DFT results

[TASK] an O vacancy near the interface of amorphous HfO2 on amorphous InGaZn4O7, 0.9 Å into the amorphous InGaZn4O7 from interface 2, at a site bonded to 1 Hf + 1 In + 2 Zn (remark: one site in one model; shallow levels aren't counted; a nearby site is lower; a lower state of another sort isn't counted; a lower structure may be missing): thermodynamically stable charge state with EF at the valence band maximum of amorphous InGaZn4O7 = 2 e, q at EF = E_CBM of amorphous InGaZn4O7 = 0.00 e
[DFT-r2SCAN] V_O with added N near the a-Al2O3/a-InGaZn4O7 interface, a-InGaZn4O7 side of interface 1, d = 2.2 Å (remark: one site in one model; shallow levels aren't counted; includes a wider rearrangement of the stack): thermodynamically stable charge state with EF at the valence band maximum of amorphous InGaZn4O7 = 3 e, q at EF = E_CBM of amorphous InGaZn4O7 = -1 e